{"compound": "Co2CuO8P2", "space_group": "P-1", "method": "r²SCAN+U", "number of electrons in occupied 2p states per O atom": 5.1, "O 2p-band center vs. VBM (occupied states) [eV]": -3.86}
{"compound": "CsSb", "space_group": "P212121", "method": "r²SCAN+rVV10", "number of electrons in occupied 5p states per Cs atom": 6.0, "Cs 5p-band center vs. VBM (occupied states) [eV]": -9.65, "number of electrons in occupied 5s states per Sb atom": 1.7, "Sb 5s-band center vs. VBM (occupied states) [eV]": -8.64, "number of electrons in occupied 5p states per Sb atom": 3.9, "Sb 5p-band center vs. VBM (occupied states) [eV]": -1.76}
{"compound": "Al2Nb3Ni6", "space_group": "Im-3m", "method": "r2SCAN meta-GGA", "number of electrons in occupied 4d states per Nb atom": 4.3, "centre of gravity of the occupied Nb 4d states with respect to the Fermi energy [eV]": -2.39, "number of electrons in occupied 3d states per Ni atom": 8.8, "centre of gravity of the occupied Ni 3d states with respect to the Fermi energy [eV]": -2.50, "number of electrons in occupied 3p states per Al atom": 2.5, "centre of gravity of the occupied Al 3p states with respect to the Fermi energy [eV]": -3.74}
{"compound": "Ga2LaPt2", "space_group": "I4/mmm", "method": "r2SCAN meta-GGA", "number of electrons in occupied 4s states per Ga atom": 1.1, "centre of gravity of the occupied Ga 4s states with respect to the Fermi energy [eV]": -6.83, "number of electrons in occupied 4p states per Ga atom": 2.1, "centre of gravity of the occupied Ga 4p states with respect to the Fermi energy [eV]": -3.52}
{"compound": "GeSbV", "space_group": "P4/nmm", "method": "r2SCAN meta-GGA", "number of electrons in occupied 5s states per Sb atom": 1.6, "centre of gravity of the occupied Sb 5s states with respect to the Fermi energy [eV]": -9.75, "number of electrons in occupied 5p states per Sb atom": 3.4, "centre of gravity of the occupied Sb 5p states with respect to the Fermi energy [eV]": -3.70}
{"compound": "Br9C2Dy5", "space_group": "P2_1/c", "method": "r²SCAN+rVV10", "number of electrons in occupied 5d states per Dy atom": 1.9, "number of electrons in occupied 2p states per C atom": 3.2, "number of electrons in occupied 4p states per Br atom": 5.3, "Br 4p-band center vs. VBM (occupied states) [eV]": -3.70}
{"compound": "CsCuF6Rh", "space_group": "Imma", "method": "r²SCAN+U", "number of electrons in occupied 2p states per F atom": 5.6, "F 2p-band center vs. VBM (occupied states) [eV]": -4.45}
{"compound": "Ba2NpO6Sc", "space_group": "Fm-3m", "method": "r²SCAN+U", "number of electrons in occupied 5p states per Ba atom": 5.9, "Ba 5p-band center vs. VBM (occupied states) [eV]": -12.32, "number of electrons in occupied 3d states per Sc atom": 1.2, "Sc 3d-band center vs. VBM (occupied states) [eV]": -3.72, "number of electrons in occupied 6d states per Np atom": 1.6, "Np 6d-band center vs. VBM (occupied states) [eV]": -4.09}